Experimentally, GaSe (phase not stated) has a size of the birefringence of 0.373 (single crystal, negative uniaxial) and a refractive index of 2.6 (mid-infrared). Calculations on GaSe [Pnnm, no. 58] with r2SCANh, of the electrons alone, at long wavelengths yield a Δn of 0.088 and a RI of 2.665.
Calculations on BiTaO4 [C2/c, no. 15] with r2SCANh, of the electrons alone, at long wavelengths yield a Δn of 0.122 and a RI of 2.331.
In the lab, HfTiO4 (orthorhombic, Pbcn) shows a refractive index of 2.08 (film, at 550 nm, as deposited, XPS Hf:Ti 0.48:0.52). Calculations on HfTiO4 [P2/c] with r2SCAN, of the electrons alone, at long wavelengths yield a Δn of 0.138 and a RI of 2.321.
With r2SCAN, of the electrons alone, at long wavelengths, we obtain for Ca2GaAlO5 [Ima2, no. 46] a Δn of 0.026 and a RI of 1.843.